Computed values

LiYF4 in I41/a, gap: HSE06, wavelength: 589, thickness: 500 | an independent-particle absorption spectrum (r2SCAN, shifted to HSE06's gap) | theoretical blueshift of the optical absorption onset from the electronic band gap: 0.02 eV | refractive index n (λ = 589 nm): 1.49 | optical birefringence at 589 nm: 0.013; vs expt.: refractive index = 1.477 (single crystal, at 633 nm)